DFT results

When a (101)-oriented ordered Ba0.5Sr0.5F2 surface (P4/mmm) is calculated with r²SCAN, the surface energy σ is 0.37 J m-2. We ran r²SCAN+rVV10 on a (100)-oriented TlScO2(OH)2 surface (Pm) (remark: may be polar) and found that its surface energy σ is 0.96 J m-2.